Simulation summary

Mg2Cd2S3Se [Cm]; r2SCAN+D3(BJ); mean electron mass 0.22 electron masses